Mo(C6H6)2 adsorbed on Mo(321) precovered with 10.8 NH per nm², 1.67 nm² cell by rev-vdW-DF2 (remark: an adsorbed state may be short-lived; it may split as it lands) -> largest Mo-C bond length inside the adsorbate 2.28 Å, C–C bond length in the adsorbate 1.42 Å